DFT results

Calculations on Al–amidinate cleavage on Al/Co-terminated CoAl(110) (Al(CH₃CH(CH₂)CH₃)2(Me-amd)* → Al(CH₃CH(CH₂)CH₃)2* + Me-amd*) (Me-amd: N,N'-dimethylacetamidinate) with rev-vdW-DF2 (remark: this method missed its lab check; the program warned about an electronic state) yield an Ea from the adsorbed reactant of 0.14 eV.